DFT results

A C atom (in CH3In; bonded to 3 H and In) of reacted InMe3 (split into CH3In (on Si) and 2 × CH3 (on Si)) on H–Si(100)(2×1) with one Si–H bond per dimer atom (adsorbate coverage of 0.85 per nm²) was studied in HSE06 ΔSCF on r2SCAN+rVV10 geometries (remark: not checked against measurements; other products may be lower), where its core-level C 1s binding-energy shift (relative to C bonded to 3 H and In in gaseous InMe3) equals -1.05 eV. Within HSE, the hydrogen-aluminum pair (H_i–Al_Si) in 4H-CSi (P6_3mc) (4H polytype, charge -1, spin 1/2, on the quasi-cubic site of Si, about Cs symmetry, nucleus: Al with 4 C at 1.97 to 1.99 Å, part of the defect, 2.38 Å from the atom with the most spin) (remark: this charge is never the stable one; the isotropic part lacks core polarization) is found to have a principal ²⁷Al hyperfine value (smallest in size) of 24.8 MHz, a principal ²⁷Al hyperfine value (middle in size) of 25.2 MHz and a principal ²⁷Al hyperfine value (largest in size) of 30.7 MHz.